Computed values

Calculations on Hf<sub>4</sub>InGaN<sub>2</sub>(11-20) surface (P-6m2) (8.0 Å film) with HSE06 yield a calculated energy band gap of 0.00 eV.

With PBEsol+DMFT, we obtain for SrNiSiN(100) surface (P4/nmm) (3.7 Å film) a calculated energy band gap of 0.00 eV.

Calculations on InAl<sub>3</sub>P<sub>3</sub>Sb (R3m) with HSE06 yield a calculated energy band gap of 1.10 eV.

Calculations on a slab model of the (110) surface of Zr<sub>2</sub>NbAg (about 7 Å thick, with Au for the outermost Ag) with HSE12s yield a calculated energy band gap of 0.00 eV.

With LDA, we obtain for the (100) surface of Mn2ZrGe2 (I4/mmm) (3.8 Å film) a calculated energy band gap of 0.00 eV.

Calculations on In<sub>4</sub>GaP<sub>4</sub>Sb(010) surface (Imm2) (4.2 Å film) with HSE06 yield a calculated energy band gap of 1.25 eV.

With HSE06, we obtain for RuWO<sub>5</sub>(100) surface (Pmma) (3.8 Å film) a calculated energy band gap of 0.00 eV.

With PBEsol, we obtain for Ta<sub>4</sub>NbW(101) surface (P4/mmm) (9.3 Å film) a calculated energy band gap of 0.00 eV.

With HISS+SOC, we obtain for BaAlAsPO<sub>8</sub> (P3m1) a calculated energy band gap of 0.00 eV.

Calculations on a slab model of the (0001) surface of Ca<sub>3</sub>Mg<sub>4</sub>Y<sub>2</sub> (about 10 Å thick (on the ordered crystal's own axes), with Na for the outermost Ca) with HSE06 yield a calculated energy band gap of 0.00 eV.

With HSE12s, we obtain for a nanosheet of ZrSnTeS<sub>3</sub> a calculated energy band gap of 0.00 eV.

Calculations on Sr<sub>4</sub>IrAu(101) surface (P4/mmm) (16.9 Å film) with r2SCAN yield a calculated energy band gap of 0.00 eV.